r2SCAN gives Ruddlesden–Popper TiNdNaO4 (P4/nmm, tetragonal) an unsigned quadrupole coupling constant (QCC) of Ti of 14.4 MHz and a highest nuclear quadrupole resonance frequency of titanium of 3.09 MHz.

r2SCAN+U gives MoAlO4 (Cmmm, orthorhombic) an unsigned quadrupole coupling constant (QCC) of Mo of 1.16 MHz and a highest nuclear quadrupole resonance frequency of molybdenum of 0.348 MHz.

r2SCAN predicts that ZnCuPt2La (I-4m2, tetragonal) has an unsigned quadrupole coupling constant (QCC) of Cu of 1.79 MHz, a highest nuclear quadrupole resonance frequency of copper of 0.896 MHz, an EFG Vzz (Zn) of 0.58 ×10²¹ V/m², an asymmetry parameter of the electric field gradient at Zn of 0.00, an unsigned quadrupole coupling constant (QCC) of Zn of 1.72 MHz and a highest nuclear quadrupole resonance frequency of zinc of 0.517 MHz.

r2SCAN predicts that ZrHfMg2 (P2_1/m, monoclinic) has an unsigned quadrupole coupling constant (QCC) of Zr of 28.9 MHz and a highest nuclear quadrupole resonance frequency of zirconium of 8.47 MHz.